Simulation summary

When Ru in Im-3m is calculated with RPA@r²SCAN, the ΔE vs. HCP is 556.4 meV/atom. When hcp Zn in P63/mmc (started as Cmcm) is calculated with RPA@r²SCAN, the ΔE vs. HCP is 0.14 meV/atom.